Compound; Space group; Case; Method; Remark; Result
lead magnesium oxide PbMgO3; R3c, rhombohedral; -; r²SCAN; -; net spin moment 0.00 μB/atom
rubidium copper arsenide Rb2CuAs; Cmcm, orthorhombic; -; r2SCAN+rVV10; -; "modulus of rigidity (G) 9 GPa; Young's modulus 23 GPa"
Co2NiBe3; P-3m1; -; r²SCAN; -; computed energy gap 0.00 eV
C49 TiSi2; Cmcm; (021) surface, slab: large; BEEF-vdW, on RPBE's structures; -; "E_ads(Cl) from BEEF-vdW -1.39 eV; ΔE_OH* (BEEF-vdW) -1.18 eV; ΔΔE_ads(Cl − OH) from DFT with BEEF-vdW -0.21 eV"
intermetallic CaCu4Zn5In2 (101) surface; P4/mbm, tetragonal; slab: large; BEEF-vdW, on RPBE's structures; relaxed again to a volume 8% larger than its try's; E_ads(H) from BEEF-vdW 0.11 eV
manganese aluminum silicide Mn2Al3Si; C2, monoclinic; -; r²SCAN; -; average formation energy E_f for a vacancy set 1.37 eV
thallium cobalt sulfide TlCo3S5; C2/m, monoclinic; -; r2SCAN+rVV10; -; heat of formation -0.49 eV per atom
Na4Pd7Ga6; Im-3m; -; r²SCAN; -; heat of formation -0.44 eV per atom